{"compound": "KVO2S", "space_group": "P4mm", "method": "PBEsol", "ΔHf [eV/atom]": -1.76}
{"compound": "PrAlSn", "space_group": "I4_1md", "system": "biaxial ε∥ = +1.5%, (001) plane", "method": "SevenNet-0 (machine-learned potential)", "volume [Å3/atom]": 26.6}
{"compound": "SrVBi2", "space_group": "I4/mmm", "system": "biaxial ε∥ = -1%, (001) plane", "method": "SevenNet-0 (machine-learned potential)", "volume [Å3/atom]": 29.6}
{"compound": "Zr2NbO6", "space_group": "P-3m1", "system": "biaxial ε∥ = +1%, (0001) plane", "method": "PBE", "a [Å]": 3.618, "lattice parameter c [Å]": 8.660, "mass density [g/cm³]": 6.283, "avg. NN distance rNN [Å]": 2.176, "shortest Nb–X distance (X in the first shell) [Å]": 2.133, "maximum first-shell Nb–neighbour separation r_max [Å]": 2.187}
{"compound": "Zr2Ni2ZnGe", "space_group": "Amm2", "method": "MACE-MPA-0 (machine-learned potential)", "remark": "without LO-TO splitting", "maximum zone-center phonon frequency (no LO-TO splitting) [cm⁻¹]": 267}
{"compound": "PtZrSSe3", "system": "2D slab, isotropic in-plane strain of +1.5%", "method": "PBE", "remark": "doubtful", "IP [eV]": 5.61}
{"compound": "Pb5SSe2Te2", "space_group": "R3m", "system": "biaxial ε∥ = -1.2%, (0001) plane", "method": "PBEsol", "εzz (z normal to the (0001) plane) [%]": 1.325}
{"compound": "Y2AlN3", "space_group": "P-3m1", "system": "under 8 GPa pressure", "method": "r2SCAN+rVV10", "hole eff. mass (directional harmonic avg.) [mₑ]": 0.432}
{"compound": "TiCoCuAl", "space_group": "Pmmm", "method": "MACE-MPA-0 (machine-learned potential)", "ΔHf [eV/atom]": -0.34}
{"compound": "RuPtIr4Si6", "space_group": "I-42m", "method": "LDA", "remark": "doubtful", "a [Å]": 5.356, "lattice parameter c [Å]": 12.90}
{"compound": "CuAu-ordered In0.5Ga0.5P", "method": "GFN1-xTB (tight binding)", "volume [Å3/atom]": 24.1}
{"compound": "YGa2N3", "space_group": "C2/c", "system": "at the lattice parameters of YSc2N3", "method": "r2SCAN", "avg. NN distance rNN [Å]": 2.158, "⟨dNN⟩ (Ga site, 6-fold coordination) [Å]": 2.286}